First-principles data

With r²SCAN, we obtain for CoCuRu6 in Pm-3, #200 (remark: doubtful: two programs disagree under PBEsol) an Im(ñ) at 589 nm of 4.579. Calculations on BaHgKSb in P-43m, #215 with r²SCAN (remark: doubtful) yield an Im(ñ) at 589 nm of 2.896. With HSE06, we obtain for CdLi4N2 in C2/m, #12 ((0001) biaxial strain, ε∥ = +2.4%, ε⊥ = 0) (remark: doubtful) an Im(ñ) at 589 nm of 0.000. With RS-DDH, we obtain for PbS (lead sulfide) in Cmcm, #63 (under 2 GPa) (remark: doubtful) an Im(ñ) at 589 nm of 0.546. With HSE06, we obtain for Ag3CuS2 in I41/a, #88 ((001) in-plane biaxial strain of +1.6%) (remark: doubtful) an Im(ñ) at 589 nm of 0.071. Calculations on W6NiGa in Pm-3 with PBEsol (remark: doubtful: two programs disagree under PBEsol) yield an Im(ñ) at 589 nm of 3.813 and an Im(ñ) at 193 nm of 2.734. Calculations on ordered Tl2Cd0.5Hg0.5SiS4 in P-42m, #111 with evGW0@r²SCAN (remark: doubtful) yield an Im(ñ) at 589 nm of 0.000. Calculations on Ti4Co3IrP4 in P-43m (on the lattice of Ti4Co3IrAs4) with PBEsol (remark: doubtful: two programs disagree under PBEsol) yield an Im(ñ) at 589 nm of 1.722.